Calculated properties

Sc<sub>2</sub>RhPtAl<sub>4</sub> (space group Amm2, No. 38)
functional: r2SCAN
heat of formation: -0.95 eV atom⁻¹

Ag5InTe6 (space group C2/m)
functional: r2SCAN+rVV10
V<sub>zz</sub> at the In nucleus: 8.18 ×10²¹ V/m²
EFG asymmetry (In): 0.01
magnitude of the In quadrupole coupling constant: 153 MHz
highest In NQR frequency: 25.5 MHz

Ta<sub>3</sub>Nb<sub>4</sub>Au<sub>2</sub> (space group C2/m, No. 12)
functional: r2SCAN
N(E<sub>F</sub>) with SOC: 0.84 per eV per atom

Cs<sub>2</sub>PuBr<sub>4</sub>F<sub>2</sub> (space group C2/m, No. 12)
functional: r2SCAN+rVV10
effective density of states in the valence band at 300 K: 4.1e+19 per cm³
energy offset ΔE to the next same-spin valence band: 0.03 eV
E<sub>VBM</sub> − E<sub>VBM</sub>(opposite spin): 0.42 eV